DFT results

TiTaSi2 [Immm]; PBE; average volume per atom: 15.3 Å³/atom